DFT results

HgCsBr3 (space group P3_121, no. 152) was studied in r2SCAN+rVV10 shifted to the HSE06 gap, where its n_o(589 nm) equals 2.12 and its index of refraction for c-polarized light (589 nm) equals 2.20.
Within r2SCAN shifted to the HSE06 gap, NbSr2KO5 (space group Immm, no. 71) is found to have a refractive index along the a axis at 589 nm of 1.95, a n_b(589 nm) of 1.95 and an index of refraction for c-polarized light (589 nm) of 2.03.
Mo3P4O16 (space group P2_1/c, no. 14) was studied in r2SCAN+U shifted to the HSE06 gap, where its refractive index at 589 nm at 12° to the c axis equals 1.94, its n_b(589 nm) equals 1.95 and its real part of the refractive index at 589 nm with the electric field 15° off the a axis equals 2.18.
Within r2SCAN shifted to the HSE06 gap, Rb2HPO4·2H2O (space group P2_1/c, no. 14) is found to have a refractive index at 589 nm at 14° to the c axis of 1.51, a n_b(589 nm) of 1.52 and a real part of the refractive index at 589 nm with the electric field 43° off the a axis of 1.53.